Computed values

- FrOsF₆ (No. 148), neutral interstitial lithium (Liᵢ), 24-atom cell, from the pure elements: BEEF-vdW (remark: doubtful: it includes the strain energy of another functional's geometry) E_form -2.79 eV
- SrCu3Si2 (P63/mmc), (10-10) surface, 3.5 Å film: PET-MAD-S 1.6 (machine-learned potential) E_surf 1.23 J/m²
- Pu₂TaRh₉ (0001) surface (No. 164), 20.4 Å film: PET-OMat-S (machine-learned potential) E_surf 1.58 J/m²
- Ba₂AgO₄ (001) surface (No. 139), 19.3 Å film: PBEsol E_surf 0.50 J/m²